{"formula": "elementary step MoO(HCl)(NH₂)Cl₂* → MoO(NH₂)Cl₂* + HCl* on the Mo/N termination of β-Mo₂N(001)", "xc": "rev-vdW-DF2", "remark": "the saddle is mainly another motion than the bond's breaking", "Mo-Cl distance in the transition state (breaking bond) [Å]": 4.25, "magnitude of the transition state's imaginary frequency (rigid slab) [cm-1]": 89, "net Bader charge on the adsorbate in the transition state [e]": -1.27, "zero-point correction to the forward barrier [eV]": -0.03}
{"formula": "dissociation of adsorbed MoCl₂ into adsorbed MoCl and Cl on Mo(111)", "xc": "rev-vdW-DF2", "Mo-Cl distance in the transition state (breaking bond) [Å]": 3.09, "magnitude of the transition state's imaginary frequency (rigid slab) [cm-1]": 61, "net Bader charge on the adsorbate in the transition state [e]": -0.99, "zero-point correction to the forward barrier [eV]": -0.01}